Nb2PtAl3 [Cmmm] by r²SCAN+rVV10 -> density of electronic states g(E) within roughly 0.2 eV on either side of the Fermi level 0.322 states/eV per atom
Ti3Cu4Sn2 [P-62m, No. 189] by HSE12s -> average volume per atom 16.0 Å³ per atom
Ti3Fe2Pd [P4/mmm, No. 123] by r²SCAN -> theoretical energy band gap 0.00 eV
LaAgNiZn [R3m, No. 160], lattice fixed to that of LaRhNiZn by PBEsol -> phonon-induced electrical resistivity parallel to the basal plane at 300 K 17.79 μΩ cm, phonon-limited electrical resistivity ρ_c at 300 K 48.15 μΩ cm, λ 0.448, mean free path of electrons at 300 K 6.088 nm
W2V2Ge3Si5 [P4mm, No. 99] by SevenNet-l3i5 (machine-learned potential) (remark: without LO-TO splitting) -> ω_max(Γ) 463 1/cm
ScRhPt2 [P4/mmm, No. 123] by r²SCAN+rVV10 -> density of electronic states g(E) within roughly 0.2 eV on either side of the Fermi level 0.779 states/eV per atom, average v_F 4.564 10⁵ m/s
Ti2CN4 [P-3m1, No. 164], lattice fixed to that of Hf2CN4 by r²SCANh+SOC -> theoretical direct gap E_g,dir 2.241 eV
Mg2CdZnSe4 [P-4m2, No. 115] by PBEsol -> average volume per atom 25.6 Å³ per atom
Tl2AgRhH6 [P-3m1] by r²SCAN -> formation energy from the elements 0.05 eV per atom
Mg2Zn3CdSe2Te4 [C2] by PET-OMat-S (machine-learned potential) -> polycrystalline shear wave velocity 1.942 km/s, elastic-constant Debye temperature T_D 208.4 K
ZnPb3S4 [C2/m] by HSE06 (remark: doubtful: it relaxed to a cell whose proportions differ from the given one's by over 8%) -> polycrystalline shear wave velocity 1.610 km/s, elastic-constant Debye temperature T_D 179.0 K
TiMo2TaSi4 [Pmm2, No. 25], uniaxial strain ε = -1.5% along [010] by PET-OMAD-S (machine-learned potential) -> average volume per atom 14.6 Å³ per atom
Zr2NiZn [P4/mmm, No. 123] by TPSS -> average volume per atom 17.1 Å³ per atom
K2Li2SnTe4 [Fmm2, No. 42], (001) plane strained biaxially by +1.2% by r²SCAN -> lowest optical-branch frequency at the BZ center (negative for an imaginary mode) 50.04 1/cm, average ε_∞ 5.633, static refractive index n(0) averaged over directions 2.373
PbZnSSe [P3m1, No. 156] by r²SCAN -> m_e* 0.22 m_e
Ca2NH [P-3m1, No. 164] by RPA@r²SCAN -> formation energy from the elements -0.73 eV per atom